Calculated properties

r2SCAN meta-GGA predicts that KIO4 (potassium periodate) (space group I41/a, #88) has a mean on site force constant (K) of 39 N/m, a mean on site force constant (I) of 989 N/m and a mean on site force constant (O) of 236 N/m.
r²SCAN+rVV10 gives Y2MgTe4 (space group Fd-3m) a mean on site force constant (Y) of 103 N/m, a mean on site force constant (Mg) of 70 N/m and a mean on site force constant (Te) of 85 N/m.
r²SCAN+rVV10 gives Bi8Te3 (space group R-3m) a mean on site force constant (Bi) of 78 N/m and a mean on site force constant (Te) of 62 N/m.
r²SCAN+rVV10 predicts that silver gallium selenide (AgGa5Se8) (space group P-42m, #111) has a mean on site force constant (Ag) of 59 N/m, a mean on site force constant (Ga) of 153 N/m and a mean on site force constant (Se) of 133 N/m.
r²SCAN+rVV10 predicts that rubidium iodide (RbI2) (space group I4/mmm, #139) has a mean on site force constant (Rb) of 23 N/m and a mean on site force constant (I) of 38 N/m.
r²SCAN+rVV10 predicts that Ba2ZnSbP (space group P21/m, #11) has a mean on site force constant (Ba) of 61 N/m, a mean on site force constant (Zn) of 90 N/m, a mean on site force constant (Sb) of 70 N/m and a mean on site force constant (P) of 108 N/m.
r2SCAN meta-GGA gives Bi12NbO20 (space group I23) a mean on site force constant (Bi) of 197 N/m, a mean on site force constant (Nb) of 680 N/m and a mean on site force constant (O) of 142 N/m.
r2SCAN meta-GGA gives KCrS2 (potassium chromium disulfide) (space group R-3m, #166) a mean on site force constant (K) of 45 N/m, a mean on site force constant (Cr) of 171 N/m and a mean on site force constant (S) of 125 N/m.